With PBEsol, we obtain for Co2AgCu (Cm) a DOS within ~0.2 eV of EF of 0.900 states/eV per atom, a mean Fermi speed of 2.940 10⁵ m/s, a spin polarization near the Fermi level of -62.79 % and a maximum local spin moment of 1.645 Bohr magnetons.
Calculations on WZr2TiSi4 (Pm) with PBE yield a DOS within ~0.2 eV of EF of 0.578 states/eV per atom.
Calculations on SiC (P63/mmc, hexagonal) with PBE yield a DOS within ~0.2 eV of EF of 0.115 states/eV per atom and a structural energy difference relative to the P3m1 form of 783.1 meV per atom.
With SCAN, we obtain for B2 RuSi a DOS within ~0.2 eV of EF of 0.113 states/eV per atom.
With r²SCAN+rVV10, we obtain for CrRuCl3Br3 (R3, rhombohedral) a DOS within ~0.2 eV of EF of 0.645 states/eV per atom, a spin polarization near the Fermi level of 99.91 % and a maximum local spin moment of 2.964 Bohr magnetons.
With PBE+D3(BJ), we obtain for Hf2ZrSe5Te (Cm) (+1.5% biaxial strain in the (100) plane) (remark: doubtful) a DOS within ~0.2 eV of EF of 0.086 states/eV per atom.
Calculations on RuIrNiAl (R3m, rhombohedral) with optB88-vdW yield a DOS within ~0.2 eV of EF of 1.195 states/eV per atom.
Calculations on LuRhCo (Imma, orthorhombic) (+1.5% biaxial strain in the (001) plane) with PBEsol yield a DOS within ~0.2 eV of EF of 1.162 states/eV per atom, a spin polarization near the Fermi level of -23.51 %, a maximum local spin moment of 0.828 Bohr magnetons, an energy difference ΔE with respect to the unstrained lattice of 4.935 meV per atom and a ⟨σ∥⟩ (tension positive) of 2.974 GPa.
Calculations on ThRu2 (Fd-3m, cubic) with AM05 yield a DOS within ~0.2 eV of EF of 1.196 states/eV per atom.
With PBE+D3(BJ), we obtain for β-tin-type InSb a DOS within ~0.2 eV of EF of 0.409 states/eV per atom and a mean Fermi speed of 11.93 10⁵ m/s.
Calculations on CsLuCuO3 (Imm2, orthorhombic) with r2SCAN yield a DOS within ~0.2 eV of EF of 0.205 states/eV per atom.
With PBE, we obtain for Li4NbO4 (I4/m) (+1.5% uniaxial strain along [100]) a DOS within ~0.2 eV of EF of 0.031 states/eV per atom, an energy difference ΔE with respect to the unstrained lattice of 0.565 meV per atom and a uniaxial stress (tension positive) of 1.180 GPa.
Calculations on VWSi4 (Cmmm, orthorhombic) (+1% uniaxial strain along [100]) with rSCAN yield a DOS within ~0.2 eV of EF of 0.312 states/eV per atom.
With LDA, we obtain for Ni3Cu3Sn2 (R3m, rhombohedral) (at 3 GPa) a DOS within ~0.2 eV of EF of 0.430 states/eV per atom.
Calculations on MgPb (Pmma, orthorhombic) (-1.5% biaxial strain in the (001) plane) with revPBE (remark: doubtful) yield a DOS within ~0.2 eV of EF of 0.397 states/eV per atom.
Calculations on Sn2GeC (P-4m2, tetragonal) (-2% biaxial strain in the (001) plane) with PBE yield a DOS within ~0.2 eV of EF of 0.256 states/eV per atom, a mean Fermi speed of 3.997 10⁵ m/s, an energy difference ΔE with respect to the unstrained lattice of 7.088 meV per atom and a ⟨σ∥⟩ (tension positive) of -2.250 GPa.
Calculations on Cr2SeTe (Pmn21) (+2.4% uniaxial strain along [100]) with PBEsol yield a DOS within ~0.2 eV of EF of 0.704 states/eV per atom, a maximum local spin moment of 3.273 Bohr magnetons, an energy difference ΔE with respect to the unstrained lattice of 1.682 meV per atom and a uniaxial stress (tension positive) of 1.116 GPa.
Calculations on V3Sn (P63/mmc, hexagonal) (on the lattice of Mn3Sn) with r2SCAN yield a DOS within ~0.2 eV of EF of 1.106 states/eV per atom.
With PBE, we obtain for HfTaC2 (R3m, rhombohedral) a DOS within ~0.2 eV of EF of 0.351 states/eV per atom and a mean Fermi speed of 5.086 10⁵ m/s.
Calculations on Ti3Ru2Al3 (Pmm2, orthorhombic) with PBE yield a DOS within ~0.2 eV of EF of 0.811 states/eV per atom, a spin polarization near the Fermi level of -2.95 % and a maximum local spin moment of 0.243 Bohr magnetons.
With revTPSS, we obtain for Cu (Fm-3m, cubic) a DOS within ~0.2 eV of EF of 0.294 states/eV per atom and a mean Fermi speed of 11.03 10⁵ m/s.
With r2SCAN, we obtain for HfV3Si4 (Pmm2, orthorhombic) (+2% biaxial strain in the (100) plane) a DOS within ~0.2 eV of EF of 0.589 states/eV per atom.
Calculations on Sr2TiRuO6 (I4/m) (+3% uniaxial strain along [001], other dimensions held) with PBE yield a DOS within ~0.2 eV of EF of 0.249 states/eV per atom, a spin polarization near the Fermi level of -77.62 % and a maximum local spin moment of 1.301 Bohr magnetons.
With PBE, we obtain for WMo (Cmme, orthorhombic) (+1.5% biaxial strain in the (001) plane) a DOS within ~0.2 eV of EF of 0.548 states/eV per atom, a mean Fermi speed of 7.431 10⁵ m/s, an energy difference ΔE with respect to the unstrained lattice of 10.20 meV per atom and a ⟨σ∥⟩ (tension positive) of 6.546 GPa.